| Formula | Space group | Method | Result |
|---|---|---|---|
| TlCu2Se2 | I4/mmm, tetragonal | isotropic Eliashberg theory in PBEsol | superconducting critical temperature Tc from the isotropic Eliashberg equations 0.0 K |
| WAl3 | I4/mmm | r2SCAN | density 7.37 g cm⁻³; energy relative to the most stable decomposition products 77 meV/atom; cohesive energy (E_coh) 4.81 eV atom⁻¹; density of states at the Fermi level 0.60 per eV per atom |